Calculated properties

outward migration of hydrogen at Ru(10-10), most weakly bound H of a 10.1 atoms/nm² adlayer (7 per cell), others left on the surface, from its most stable site ≤2.15 Å deep to the most stable surface site, no tunneling / BEEF-vdW + harmonic transition-state theory on rescaled rev-vdW-DF2 geometries and vibrations (remark: not checked against measurements) / decadic logarithm of the 200 °C rate coefficient in s⁻¹: 11.1 / decadic logarithm of the 300 °C rate coefficient in s⁻¹: 11.4 / decadic logarithm of the 400 °C rate coefficient in s⁻¹: 11.7
amorphous GeSe, reaction Ge-Ge + H2S → Ge-SH + H-Ge of one molecule with one Ge-Ge bond, at one 2.72 Å bond picked as typical, with the attacked Ge bonded to 2 Se and 1 Ge, and the leaving Ge to 2 Se and 2 Ge at angles of 114°, 115° and 127° to the bond / r2SCAN on r2SCAN+rVV10 geometries (remark: the same calculation in r2SCAN+rVV10 missed its lab check on reaction energies; a learned potential made the glass; other bonds change too; includes a lasting rearrangement of the glass) / energy of reaction from the separated gas molecule and glass, negative when energetically favored: 0.90 eV
SiOₓ (amorphous, x = 1.75, cell formula Si40O70), reaction Si-Si + HCl → Si-Cl + H-Si of one molecule with one Si-Si bond, single reaction site chosen for low ETS, 2.35 Å bond, first shell of attacked Si: 3 O and 1 Si, of leaving Si: 3 O and 1 Si, θ at the leaving atom = 102°, 103° and 132° relative to the bond / PBE0-D3(BJ) on r2SCAN+rVV10 geometries (remark: the glass is a bond-switching model) / calculated electronic gap of the cell at k = 0 before the gas molecule enters: 6.37 eV / calculated HOMO–LUMO gap of the reactant-complex cell at Γ: 6.36 eV / calculated HOMO–LUMO gap of the product cell at Γ: 6.42 eV
the reaction 59/6 NiAl(s) + Ni(dmap)2(g) → 13/6 Ni5Al3(s) + 2/3 Al2O3(s) + 2 AlN(s) + 4 C(s) + 6 CH4(g), dmap: 1-dimethylamino-2-propoxide / r2SCAN+rVV10//rev-vdW-DF2 (remark: this method missed its lab check, putting depositions too far uphill) / electronic energy of reaction: -13.57 eV / ΔG_rxn (200 °C, each gas at 1 bar): -17.03 eV / ΔG_rxn (300 °C, each gas at 1 bar): -17.64 eV / ΔG_rxn (400 °C, each gas at 1 bar): -18.23 eV
Rh(111) surface carrying 16.1 adsorbed sulfur atoms per nm², with no termination before adsorption, 0.75 nm² slab cell / r2SCAN+rVV10 (remark: a rebuilt layer, which a real surface needn't reach; r2SCAN+rVV10's magnetism here may be an artefact) / mean net atomic charge (Bader) before modification, surface Rh that gains 1 added S neighbours: 0.05 e / average Bader charge on surface Rh atoms with 1 added S, after surface modification: 0.06 e / initial mean bond distance to back-bonded Rh neighbors, intact bonds, for surface Rh that takes up 1 added S: 2.675 angstrom / mean Rh–Rh back-bond length after modification, intact back bonds of surface Rh bonded to 1 added S: 2.713 angstrom
α-cristobalite SiO2(101) with a single-silanol density of 4.9 nm⁻², band of the O-H stretch of OH bonded to Al (2 modes per cell) at the reacting site before the step Al-O-H* + Hf(NMe2)4 → Al-O-Hf(NMe2)3* + HNMe2 (earlier: AlMe3 monomer binds at O-H and loses Me as CH4, then H2O replaces the grafted group's Me with OH, releasing CH4 (twice)), 1.6 nm² per periodic cell / rev-vdW-DF2 (remark: such values missed their lab check in r2SCAN+rVV10) / intensity-weighted ⟨ν̃_harm⟩: 3761 cm^-1
2H-stacked MoS2 (P63/mmc) in which fluorine substitutes for 1% of the sulfur atoms (impurity density 3.7×10²⁰ cm⁻³), no SOC, bulk layered, periodic neutral dopants at the undoped r2SCAN+rVV10 lattice constants, m site / TASK on r2SCAN+rVV10 geometries (remark: not checked against measurements; another form is close in energy, and other methods may prefer it) / energy of the conduction valley at K relative to the valley between Γ and K (undoped host): -0.071 eV
initially bare Al(100), then modified (added Cl: 0.8 per nm²), recoil ejection of Cl from the surface, kick along the outward normal to the Cl atom, which has 2 Cl-Al bonds to the surface and is outermost, 1.27 nm² cell at 0 K / r2SCAN molecular dynamics (remark: not checked against measurements) / estimated outward kinetic energy Ek retained by the chlorine atom after ejection by a recoil of 5.101 eV: 1.40 eV
clean (110) surface of InSb, reaction Al(CH3)3(g) → Al(CH3)2* + CH3* (dissociative adsorption; Al(CH3)2 goes to the Sb atom and CH3 to the In atom) at two bonded surface atoms (bare In and bare Sb), in-plane supercell area 1.80 nm² / RPBE//r2SCAN+rVV10 (remark: r2SCAN+rVV10 missed its lab check on barriers) / activation energy from the adsorbed state: 0.29 eV / transition-state energy relative to the separated reactants: 0.50 eV / ΔE‡_rev: 0.18 eV / overall barrier height, largest energy difference between any state and a later, higher one: 0.50 eV
pristine Mo(110), gain peak (mostly the C-H stretch of CH bonded to two C and O) in the infrared difference spectrum (after less before, reacting groups only, field normal to the surface, 20 cm-1 line width) of the step AlMe2(OiPr) → AlMe(OiPr)* + Me*, 1.1 nm² per periodic cell / r2SCAN+rVV10 (remark: not checked against measurements; the product may have lower forms) / increase in IIR per cell, reported as one line of the same peak amplitude: 21 km/mol
tin segregated at the W(001)∥TiN(001) coincidence interface, solute at the most stable interstitial site, one per 0.80 nm², 8:9 coincidence cell, 45° rotation, TiN strained by -0.2% and -0.2% / r²SCAN (remark: not checked against measurements; an idealized interface, with no sites tried inside the TiN) / segregation energy ΔE_seg from a bulk W substitutional site (negative if bound): -1.23 eV
the reaction Al(CH3CH(CH2)CH3)3* → Al(CH3CH(CH2)CH3)2* + CH3CH(CH2)CH3* on Al/Sc-terminated Al3Sc(111) precovered with 6.9 Br per nm², 2.03 nm² cell / harmonic transition-state theory on RPBE//rev-vdW-DF2 (remark: may be too fast, as any rise to the separated fragments isn't counted) / log10(reaction probability per collision from the gas) at 300 °C, site blocking by the layer ignored: -27.5
amorphous indium zinc oxide with an atomic In:Zn ratio of 2:1, O atom (bonded to 3 In and 1 Zn; 3.57 Å from the defect) at interstitial H (charge -1; as a hydroxyl; nearest metals Zn at 2.4 Å, In at 2.5 Å, Zn at 2.6 Å, In at 2.8 Å and In at 3.1 Å) / LAK on r2SCAN geometries (remark: such values missed their lab check; a learned potential made the glass; metals trap two of the electrons, and in HSE06 such forms are almost never as stable as charge +1; includes a lasting rearrangement of the glass; the sign means little, as η is near 1) / ¹⁷O QCC (C_Q): -2.26 MHz
Nb4N3 in I4/mmm, vacancy-mediated migration of molybdenum, substitutional on the Nb site, paired with V_Nb / RPBE on r2SCAN geometries (remark: not checked against measurements; activation energies built on it missed their lab check) / in-plane migration barrier, (001) plane: 3.39 eV / Em (3D), upper bound: 4.20 eV / maximum saddle-point energy of the dopant-moving jumps, with the lowest dopant–vacancy pair as zero: 3.02 eV
wurtzite AlN in P63mc, Pd on Al's site, charge -1, spin 1, about Cs symmetry, nucleus: Al with 4 N at 1.85 to 1.91 Å, 3.09 Å from the atom with the most spin, mean of 2 alike / PBEsol on HSE06 geometries / ²⁷Al nuclear quadrupole coupling constant (NQCC): -4.37 MHz / N↑ − N↓ in the atom's Voronoi cell: 0.005 electrons
monoclinic ZrO2 in P21/c, N on O's site next to Sc on Zr's site, in its lowest form at each charge / HSE06 (remark: not checked against measurements) / relaxation volume in charge state +1 with the Fermi level at the valence band maximum: 1.4 Å^3 / relaxation volume for q = +1, EF at the CBM: 0.8 Å^3
amorphous gallium zinc oxide with an atomic Ga:Zn ratio of 1:1, O atom (bonded to 1 Ga and 2 Zn; to 1 Ga and 3 Zn without the defect; 3.28 Å from the defect) at an O vacancy (charge +2; the missing O was bonded to 2 Ga and 2 Zn; nearest metals Ga at 1.9 Å, Zn at 2.2 Å, Zn at 2.3 Å, Ga at 3.3 Å and Zn at 3.6 Å) / r²SCAN (remark: such values missed their lab check; a learned potential made the glass; includes a lasting rearrangement of the glass; the sign means little, as η is near 1) / ¹⁷O QCC (C_Q): 3.88 MHz / electric field gradient asymmetry parameter: 0.98
solid AlBi(tBu)3(Et)3, molecular solid, space group: P21/c, formula units per primitive cell: 4 / rev-vdW-DF2 / density: 1.506 g cm⁻³ / lattice repeat distance along the unique axis: 9.638 angstrom
InAlP2 (P-4m2) with Sn on 3.12% of the In sites (3.4×10²⁰ cm⁻³), ordered alloy, periodic array of neutral dopants, at the undoped r2SCAN lattice, site symmetry -42m / r²SCAN (remark: not checked against measurements) / interatomic distance from Sn averaged over its first nearest neighbors (1NN): 2.569 angstrom / Sn off-centering distance: 0.00 angstrom / average first-shell distance around the replaced atom in the undoped lattice: 2.538 angstrom
thermal ALD of MoSi2 on Mo/Si-terminated tetragonal MoSi2(110) from MoH2Cp2, then Si3H8, doses: 10 Pa for 2 s then 100 Pa for 10 s, with 5 s purges / a mean-field microkinetic model on RPBE//rev-vdW-DF2 (worse than guessing on published processes) (remark: this model missed its lab check; the precursor already loosens a ligand as it lands; the model has no sink for the precursor's carbon, so any that stays limits growth; no growth of MoSi2, with solid C favoured; that may be false, as this functional puts deposition too far uphill) / net growth per cycle (GPC) of Mo at 400 °C: 0.00 atoms/nm² / net growth per cycle (GPC) of Si at 400 °C: 0.00 atoms/nm²
amorphous La2Hf2O7 network, reaction Hf-O + NH3 → Hf-NH2 + H-O of one molecule with one Hf-O bond, at one 1.99 Å bond picked for a low product, with the attacked Hf bonded to 5 O, and the leaving O to 2 Hf and 2 La at angles of 95°, 124° and 127° to the bond / r2SCAN+rVV10 (remark: a learned potential made the glass; the attacked bond doesn't fully break; a higher saddle may lie on the way) / calculated Eg (Γ point, TS): 4.14 eV
ordered Ga0.75Al0.25P in P-43m, platinum substituting for aluminum (PtAl), alloy with ordered site occupancies / G₀W₀@r2SCAN + r2SCAN relaxation energies (remark: spin-orbit coupling matters here, and is left out; less sure for a partly filled d or f shell; a charge may not be stable; a doubtful quasiparticle; not converged with the cell's size; not checked against measurements) / (2+/+) thermodynamic transition level above the valence band edge: 0.17 eV
tungstenite (tungsten(IV) sulfide) in P6_3/mmc, hydrogen–vacancy complex (H_i–V_W), 2H polytype, at the measured lattice, charge -2, Cs symmetry, local vibrational mode: the highest of 3, mainly a stretch of S-H / r²SCAN / harmonic vibrational frequency: 2564 cm^-1 / harmonic frequency with the defect's H replaced by D: 1840 cm^-1 / ω_harm (³²S → ³⁴S, one atom 1.35 Å from the defect H): 2562 cm^-1
zinc-blende indium monophosphide in F-43m, indium-on-phosphorus antisite defect (InP), charge +1, spin 3/2, about Td symmetry, nucleus: P with 4 In at 2.55 to 2.56 Å, 8.38 Å from the atom with the most spin, mean of 12 alike / HSE06 / N↑ − N↓ in the atom's Voronoi cell: 0.015 electrons / s contribution to the site's PAW-sphere spin magnetisation: 0.001 electrons / Np↑ − Np↓ in the atom's PAW sphere: 0.008 electrons